MACE-MPA-0 (machine-learned potential) predicts that rock-salt YSe [Fm-3m] (+2.4% biaxial strain in the (001) plane) has a lowest optical phonon at the zone centre (negative if imaginary) of 145.0 cm⁻¹.

DFT-PBEsol predicts that GeHf₂N₄ [Pm, no. 6] has a mean electron effective mass of 0.41 m_e.